First-principles data

DD-PBE0 on HSE06 geometries gives Mg on B's site next to a vacancy of N in BN (space group F-43m) (charge +1, spin 1/2, about C3v symmetry, nucleus: B with 4 N at 1.54 to 1.61 Å, 2.37 Å from the atom with the most spin, mean of 6 alike) an a$_{iso}$(¹¹B) of 5.33 MHz, a b(¹¹B) (A∥ = a + 2b) of 1.01 MHz, a boron-11 quadrupole coupling constant (QCC) of 0.80 MHz and a Voronoi spin population of the atom of 0.007 electrons.